vdW-DF2 predicts that Sn<sub>2</sub>ZnNiPt<sub>2</sub>La<sub>3</sub> (space group Amm2) (remark: doubtful: it includes the strain energy of another functional's geometry) has a formation energy of -0.8 eV/atom.
HSE06 gives Zn<sub>3</sub>TiZr<sub>2</sub> (space group P4/mmm) (remark: doubtful: it includes the strain energy of another functional's geometry) a formation energy of -0.2 eV/atom.
PBEsol gives SnGaAg<sub>2</sub>Sr (space group Imm2) a formation energy of -0.4 eV/atom.
PET-OMAD-S (machine-learned potential) gives V3Al2C (space group P4132) a formation energy of -0.4 eV/atom.